a lone Sb adatom on the bare (010) face of NiSi (space group No. 62 in the Pnma setting, b shortest) was studied in r²SCAN+rVV10 (remark: not checked against measurements; probably depends on the cell's size; the thin slab distorts; the surface is metastable, as it has a lower form), where its ΔE_ads from the free atom (negative = exothermic) equals -3.848 eV.
A C atom (bonded to 2 O and C) of intact adsorbed EtCOOH on hydroxylated monoclinic ZrO2 (-111) facet with 4.5 μ-OH groups per nm² (coverage 0.75 per nm²) was studied in r²SCAN ΔSCF on r²SCAN+rVV10 geometries (remark: its lab check passed, but had no case like this; at best metastable, as a reacted form is lower; a bond of the surface opens; less sure, as electrons probably drifted into a level that the hole pulls down), where its C 1s core ionization energy (relative to the vacuum level of the surface with no adsorbate, calibrated using one experimental peak) equals 293.58 eV.
Si-H bond scission in Si(SiH3)2(OH)-H by HF plus H3O⁺ in aqueous solution (model of silicon) (3 further explicit waters, etchant at 1 mol/L, its parts already together, associative path) was studied in ωB97M-V/SMD//B3LYP-D4 (remark: this method missed its lab check), where its electronic part (gas phase) of the Gibbs activation barrier at 25 °C equals -11.4 kJ/mol, its continuum solvation correction ΔΔG_solv to the free-energy barrier at 25 °C equals 32.7 kJ/mol, its zero-point energy contribution to the Gibbs free energy of activation at 25 °C equals -2.4 kJ/mol, its thermal enthalpy contribution to the Gibbs free energy of activation at 25 °C equals 3.3 kJ/mol and its −TΔ‡S (25 °C) equals 45.1 kJ/mol.
a near-interface Ga dangling bond with three N back-bonds at SiO2 on both polar faces of Al0.25Ga0.75N (0.6 Å into the Al0.25Ga0.75N from interface 1, the metal face, (0001), of Al0.25Ga0.75N against SiO2, total charge 0, reaction: among the atoms of Ga• + H2O, a step that breaks Ga-O and O-H and forms Al-O, Ga-H, Ga-O and Ga-O) was studied in LC-ωPBE + transition-state theory with a kT/h prefactor (remark: one path at one site in one model; a more direct path may be much lower; an end point may not be fully relaxed; may include a change elsewhere in the stack; more than one step, with one saddle converged; the reactants have a lower arrangement; no saddle lies above both ends; not checked against measurements), where its log10 of the ZPE-corrected forward rate constant in s⁻¹ at 125 °C equals -8.9 and its log10 of the ZPE-corrected forward rate constant in s⁻¹ at 400 °C equals 0.3.
La on Hf's site next to Ta on Hf's site in HfZrO4 in Pc (polar orthorhombic phase, Hf and Zr in alternate (001) planes, charge +1, spin 1/2, about C1 symmetry, nucleus: La with 8 O at 2.29 to 2.96 Å, part of the defect, 2.32 Å from the atom with the most spin) was studied in r²SCAN on HSE06 geometries (remark: a lower, rearranged state exists), where its net spin within the atom's Voronoi cell equals 0.032 electrons.
outward diffusion of O at the Al/Ru-terminated RuAl(110) surface (the most weakly bound atom of an adsorbed layer of 5.3 O atoms/nm² (4 per cell), with the others left on the surface, from its most stable site 2.15 to 4.3 Å deep to that up to 2.15 Å deep) was studied in r²SCAN+rVV10 + harmonic transition-state theory on rescaled rev-vdW-DF2 geometries and vibrations (remark: not checked against measurements; the slab may have a lower magnetic state), where its log10 k (k in s⁻¹) at 200 °C equals -0.1, its log10 k (k in s⁻¹) at 300 °C equals 2.2 and its log10 k (k in s⁻¹) at 400 °C equals 3.8.
the aqueous cleavage of the Si-O bond of Si(OH)F2-OSi(OH)3 (a cluster model of SiO2) by H2F3⁻ (3 further explicit waters, etchant at 1 mol/L, associative path) was studied in ωB97M-V/SMD//B3LYP-D4 (remark: this method missed its lab check; the change with temperature is unreliable), where its Gibbs free energy of activation ΔG‡ at 80 °C for the greatest climb from the reactants or any previously reached minimum equals 29.6 kJ/mol and its per-bond log10 TST rate (rate in s⁻¹) for 1 M etchant at T = 80 °C equals 8.5.
a vacancy of O at the 180° domain wall on (100) in polar orthorhombic (Pca21) HfO2 (with the tetragonal pattern kept and the polar layers in register, charge +1, defect at (0.25, 0.75, 0.25) of the non-polar parent's cell, 3-fold O site, one defect per 51 Å² of wall) was studied in HSE06 on r²SCAN+rVV10 geometries (remark: not checked against measurements; the wall slides freely from some places; the fixed cell favours places midway through a step; uncorrected for its images' field, which can attract the wall), where its binding energy between defect and domain wall, Eb > 0 for attraction equals 0.202 eV.